Simulation summary

an O vacancy with added F near the interface of SiO2 on the polar faces of 4H-SiC, 0.9 Å into the amorphous SiO2 from interface 1, the Si face, (0001), of 4H-SiC against SiO2 / HSE06 (remark: one site in one model; shallow levels aren't counted; the passivant doesn't stay bonded at the defect) / favored charge state with the Fermi energy at the 4H-SiC VBM: 1 e / stable charge state for EF at the 4H-SiC conduction band minimum: -1 e